{"formula": "GeC (germanium carbide)", "sg": "P3m1, no. 156", "case": "external pressure of 2 GPa", "xc": "GFN1-xTB (tight binding)", "mean atomic volume [Å3/atom]": 12.3}
{"formula": "Cd2CuV", "sg": "P4/mmm, no. 123", "xc": "N12", "remark": "not the ground state", "mean atomic volume [Å3/atom]": 16.8}
{"formula": "Al2TiLaO6", "sg": "P-3m1, no. 164", "xc": "MACE-MPA-0 (machine-learned potential)", "mean atomic volume [Å3/atom]": 11.7}
{"formula": "Y3NiIn5", "sg": "P-62m", "xc": "DFT (PBEsol)", "mean atomic volume [Å3/atom]": 22.7}